Computed values

Pb₂InVO₆ [Pmm2] was studied in HSE, where its calculated band gap Eg equals 2.31 eV.

Within GGA-PBE, ordered AlP₀.₄As₀.₆ [R3m] is found to have a calculated band gap Eg of 1.40 eV.

A nanosheet of GeSe (isotropic in-plane strain of +1%) was studied in GGA-PBEsol, where its calculated band gap Eg equals 0.94 eV.

Ru₄GeC₃ [R3m] was studied in r²SCAN, where its calculated band gap Eg equals 0.00 eV.